First-principles data

layered hexagonal (held flat) AlN with B on 16.7% of the cation sites (clamped to the wurtzite phase's (0001) plane at +2% biaxial strain, one quasi-random Al40B8N48 cell) was studied in DFT-LDA (remark: not checked against measurements), where its ΔE vs. wurtzite film equals 283.8 meV per formula unit. Within HSE06 on r²SCAN+rVV10 geometries, GaN, layered hexagonal, buckling suppressed by constraint, Lu dopant on 16.7% of cation sites (-2% biaxial strain relative to the wurtzite phase's (0001) plane, one Ga40Lu8N48 SQS cell) (remark: not checked against measurements) is found to have a ΔE vs. wurtzite film of 540.9 meV per formula unit. AlN, layered hexagonal, buckling suppressed by constraint, Lu dopant on 33.3% of cation sites (-3% biaxial strain relative to the wurtzite phase's (0001) plane, one Al32Lu16N48 SQS cell) was studied in DFT (PBEsol) (remark: not checked against measurements), where its ΔE vs. wurtzite film equals 494.8 meV per formula unit. Al0.75Sc0.25N, layered hexagonal, buckling suppressed by constraint, Y dopant on 16.7% of cation sites (+1% biaxial strain relative to the wurtzite phase's (0001) plane, one Al28Sc12Y8N48 SQS cell) was studied in r²SCAN+rVV10 (remark: not checked against measurements), where its ΔE vs. wurtzite film equals 185.1 meV per formula unit. Within DFT-LDA, GaN, layered hexagonal, buckling suppressed by constraint, Gd dopant on 16.7% of cation sites (+1% biaxial strain relative to the wurtzite phase's (0001) plane, one Ga40Gd8N48 SQS cell) (remark: not checked against measurements) is found to have a ΔE vs. wurtzite film of 410.1 meV per formula unit. Within DFT-LDA, GaN, layered hexagonal, buckling suppressed by constraint, Sc dopant on 33.3% of cation sites (0% biaxial strain relative to the wurtzite phase's (0001) plane, one Ga32Sc16N48 SQS cell) (remark: not checked against measurements) is found to have a ΔE vs. wurtzite film of 308.6 meV per formula unit. Within DFT-LDA, AlN, layered hexagonal, buckling suppressed by constraint, Sc dopant on 8.33% of cation sites (+1% biaxial strain relative to the wurtzite phase's (0001) plane, one Al44Sc4N48 SQS cell) (remark: not checked against measurements) is found to have a ΔE vs. wurtzite film of 267.4 meV per formula unit. Al0.67Sc0.33N, layered hexagonal, buckling suppressed by constraint, B dopant on 8.33% of cation sites (+2% biaxial strain relative to the wurtzite phase's (0001) plane, one Al28Sc16B4N48 SQS cell) was studied in DFT (PBEsol) (remark: not checked against measurements), where its ΔE vs. wurtzite film equals 105.4 meV per formula unit.